With PET-OMAD-S+D3(BJ) (machine-learned potential), we obtain for LuNaTe2 (space group R-3m) (remark: without LO-TO splitting) a highest zone-center phonon frequency of 172 cm-1.